r²SCAN predicts that F diffusion along the Σ7 (321)[-111] symmetric tilt grain boundary in bcc Mo (remark: this method missed its lab check) has a substitutional fluorine energy relative to the most stable fluorine state there of 0.88 eV and an interstitial F energy relative to the most stable F site there of 0.00 eV.

RPBE gives F migration in bulk Ir (remark: the same calculation in r2SCAN missed its lab check) a substitutional fluorine energy relative to the most stable fluorine state there of 0.00 eV, a relative energy of the substitutional F–vacancy pair on Ir sites, referenced to the most stable F state there of 0.31 eV and an interstitial F energy relative to the most stable F site there of 2.42 eV.